Formula & System & Functional & Remark & min. d(F–Ti), adsorbate F to surface Ti [angstrom] \\
\hline
SiMe3F adsorbed on bare TiN(100) & coverage 0.86 per nm², intact & rev-vdW-DF2 & - & 2.32 \\
SiF$_{4}$ adsorbed on bare TiSi$_{2}$(001), Strukturbericht type C54 & adsorbed as the whole molecule, 0.64 per square nanometre & optB88-vdW & the thin slab distorts; the surface is metastable, as it has a lower form; a bond of the surface opens & 2.03 \\